Computed values

We ran r2SCAN on an O vacancy with added 2 F near the interface of amorphous HfO2 on amorphous Al2O3 (0.1 Å into the amorphous Al2O3 from interface 1) (remark: one site in one model; includes a wider rearrangement of the stack; involves a charge at which the stack's own anions bond to each other; its depth differs with its charge; the same calculation in HSE06 missed its lab check) and found that its (+2/0) charge transition level above the a-HfO<sub>2</sub> VBM is 0.48 eV.